DFT results

We ran r2SCAN+rVV10 on ThPSe in No. 129 and found that its magnetic moment is 0.00 μB/atom.
When Lu₂Zr₃O₉ in No. 1 is calculated with r2SCAN meta-GGA, the volume is 12.3 Å³/atom.